1. AlPt [P2₁3], freestanding 1.13 nm (111) film, 16-atomic-layer slab, asymmetrically terminated, top ending in Pt and truncated 0.87 Å above the next Al layer, 300 K, J ∥ [1-21]: PBEsol + non-self-consistent spin-orbit coupling on rescaled r²SCAN geometries (remark: not checked against measurements) ballistic conductance per width 2.96 G₀/nm, ballistic conductance per cross-sectional area 0.204 ×10¹⁵ S/m², ratio to the bulk's ballistic conductance per area 1.01, ratio to the bulk's conductivity (at the same constant relaxation time) 0.570
2. Ru [P63/mmc], free-standing 0.68 nm thick (11-20) film, 5 atomic layers, 300 K, current along [0001]: PBEsol + non-self-consistent spin-orbit coupling on rescaled r²SCAN geometries (remark: not checked against measurements; functionals differ widely on its moments) ballistic conductance per width 10.8 G₀/nm, ballistic conductance per cross-sectional area 1.24 ×10¹⁵ S/m², ratio to the bulk's ballistic conductance per area 0.747, ratio to the bulk's conductivity (at the same constant relaxation time) 0.323
3. AlRh [Pm-3m], freestanding 1.05 nm (110) film, 5 atomic layers thick, [1-10] transport direction, T = 300 K: PBEsol + non-self-consistent spin-orbit coupling on rescaled r²SCAN geometries (remark: not checked against measurements) ballistic conductance per width 4.83 G₀/nm, ballistic conductance per cross-sectional area 0.356 ×10¹⁵ S/m², ratio to the bulk's ballistic conductance per area 0.845, ratio to the bulk's conductivity (at the same constant relaxation time) 0.713
4. AlRu [Pm-3m], freestanding 1.94 nm (100) film, 13 atomic layers thick, Al-terminated top and bottom, current in the [010] direction at 300 K: RPBE on rescaled r²SCAN geometries (remark: not checked against measurements) ballistic conductance per width (Fermi level shifted by -0.2 eV) 30.6 G₀/nm, ballistic conductance per width (Fermi level shifted by -0.1 eV) 28.1 G₀/nm, ballistic conductance per width (Fermi level shifted by +0.1 eV) 21.9 G₀/nm, ballistic conductance per width (Fermi level shifted by +0.2 eV) 18.2 G₀/nm